Computed values

compound	system	functional	remark	result
SiO2 on Si(001)	Si dangling bond (backed by three Si, a model of the Pb1 centre) with added O near the interface, 0.7 Å into the Si from interface 2	DFT-HSE06	one site in one model; the site was built around H, so may be tight; a lower structure may be missing; the passivant also bonds to other atoms; the defect moves or rebonds away from this site; not checked against measurements	O binding energy at fixed charge state q = +1 (free-atom reference, positive = bound) 6.10 eV; binding energy relative to an isolated O atom with the Fermi level at the Si valence band maximum (positive = bound) 5.96 eV
Si dangling bond with three C neighbors and an added O atom near the polar 4H-SiC/SiO₂ interface	depth 0.8 Å in the 4H-SiC, SiO₂ on Si-face (0001), interface 1	HISS	one site in one model; the site was built around H, so may be tight; a lower structure may be missing; not checked against measurements	O binding energy at fixed charge state q = 0 (free-atom reference, positive = bound) 4.33 eV